DFT results

| compound | space group | case | functional | remark | result |
|---|---|---|---|---|---|
| ZnYCa | I4mm | - | HSE06 | - | computed band gap 0.00 eV |
| NbFePbSrO<sub>6</sub> | F-43m | - | PBEsol+U | not the ground state | volume 12.4 Å³ per atom |
| AlInBP<sub>3</sub> | Cm | +1.2% [010] uniaxial strain | PBEsol | - | energy relative to the unstrained cell 1.081 meV/atom; uniaxial stress, positive in tension 1.582 GPa |
| Mg2ZrCu | P4/mmm | - | PBEsol | - | resistivity at 300 K 24.0 μΩ cm |
| MoSi2 | P4/mmm | - | PBEsol+DMFT | - | largest lasting moment of a d shell in the paramagnet 0.131 μB; largest instantaneous moment of a d shell 1.701 μB; mass enhancement of the quasiparticles 1.094 |
| Al<sub>3</sub>CoRu<sub>2</sub>Ti<sub>3</sub> | P-62m | - | r2SCAN | without LO-TO splitting | highest zone-center phonon frequency 360 cm⁻¹ |
| IrKS<sub>2</sub> | R3m | - | HISS | - | computed band gap 2.92 eV |
| Bi<sub>2</sub>AuHgAs<sub>2</sub> | Pm | - | PBEsol | - | shear modulus (Hill average) 19.84 GPa; Young's modulus (Hill average) 54.00 GPa; Poisson's ratio (Hill average) 0.361; longitudinal speed of sound in a polycrystal 2.874 km/s; transverse speed of sound in a polycrystal 1.340 km/s; elastic Debye temperature 155.3 K |
| ScCa<sub>2</sub>C<sub>3</sub> | Immm | in the unit cell of Ca<sub>2</sub>ScO<sub>3</sub> | HSE12 | - | density of states within about 0.2 eV of the Fermi level 0.324 states/eV per atom |
| MAX-phase GaTa<sub>2</sub>C | - | (0001)-plane biaxial strain: +1.2% | HSE06 | - | density of states within about 0.2 eV of the Fermi level 0.320 states/eV per atom; energy relative to the unstrained cell 4.225 meV/atom; mean in-plane stress, positive in tension 3.443 GPa |
| VPt | P4/mmm | - | WC | - | density of states within about 0.2 eV of the Fermi level 0.673 states/eV per atom; mean Fermi velocity 4.706 10⁵ m/s |
| IBr<sub>3</sub> | P-1 | - | HSE06+D3 | - | lowest optical phonon at the zone centre (negative if imaginary) 30.55 cm⁻¹ |
| Au | Fm-3m | +3% [001] uniaxial strain, lateral dimensions fixed | WC | - | resistivity times mean free path, ρλ (in the basal plane) 8.588 10⁻¹⁶ Ω m²; resistivity times mean free path, ρλ (along c) 8.500 10⁻¹⁶ Ω m²; energy relative to the unstrained cell 7.815 meV/atom; uniaxial stress, positive in tension 5.182 GPa |
| ordered Hg<sub>0.5</sub>Zn<sub>0.5</sub>Se<sub>0.75</sub>Te<sub>0.25</sub> | Cm | - | Stillinger-Weber (force field) | without LO-TO splitting | highest zone-center phonon frequency 305 cm⁻¹ |
| GaSc<sub>2</sub>Y<sub>2</sub>N<sub>5</sub> | Immm | - | r2SCAN | - | hole mass (harmonic mean over directions) 0.416 m_e |
| BaPt4Al | F-43m | - | LDA (VWN) | - | density of states within about 0.2 eV of the Fermi level 0.322 states/eV per atom |